| formula | case | method | remark | result |
|---|---|---|---|---|
| AlN(0001), with three F for every four top Al atoms | surface Al atom (bonded to 3 N; 2.1 Å below the adsorbate-free surface's top heavy atom) beside reacted GaMe3 (split into C2H6Ga (on Al and F) and CH3 (on Al)), coverage 1.00 per nm² | r2SCAN ΔSCF on r2SCAN+rVV10 geometries | its lab check passed, but had no case like this; the slab has an unscreened polarization field; the slab's own field lowers the top's lines by roughly 0.55 eV against the substrate's; other products may be lower | XPS chemical shift of Al 2p3/2 from the substrate component 0.64 eV; initial-state contribution to the Al 2p3/2 core-level shift relative to the substrate peak 0.45 eV |
| hydroxylated monoclinic HfO2 (-111) facet with 2.3 terminal OH and 2.3 μ-OH groups per nm² | Al atom (in C3H8AlO2; bonded to 2 O, and to 2 O of the surface) of the adsorbed product of the step O-AlMe(OiPr)* + H2O → O-Al(OH)(OiPr)* + CH4 (earlier: AlMe2(OiPr) monomer binds at O-H and loses Me as CH4), θ = 0.76 nm⁻² | HSE06 ΔSCF on r2SCAN+rVV10 geometries | not checked against measurements; the product may have lower forms | Al 2p3/2 CLS (ref. Al bonded to O and 2 C in gas-phase DMAI) -0.48 eV |
| surface-hydroxylated m-ZrO2(001) (7.5 OH_br/nm²) | Al atom (in C4H10AlO; bonded to O and C, and to 3 O of the surface) of the adsorbed product of the step O-H* + AlMe2(OiPr) → O-AlMe(OiPr)* + CH4, θ = 0.93 nm⁻² | HSE06 ΔSCF on r2SCAN+rVV10 geometries | not checked against measurements; the product may have lower forms | Al 2p3/2 CLS (ref. Al bonded to O and 2 C in gas-phase DMAI) -1.11 eV |
| surface-hydroxylated (0001) α-Al2O3 (areal density of bridging OH = 15.3 nm⁻²) | Al atom (bonded to 3 I, and to 3 O of the surface) of intact adsorbed AlI3, θ = 0.73 nm⁻² | r2SCAN ΔSCF on r2SCAN+rVV10 geometries | its lab check passed, but had no case like this | XPS chemical shift of Al 2p3/2 from the substrate component 1.30 eV; initial-state contribution to the Al 2p3/2 core-level shift relative to the substrate peak 1.83 eV; final-state term of ΔE_B(Al 2p3/2) relative to the substrate peak -0.53 eV |